Computed values

At the rev-vdW-DF2 level, CH adsorbed on W(110) shows a closest C(ads)–W(surf) contact of 2.08 Å and a d(C–H) in the adsorbate of 1.10 Å.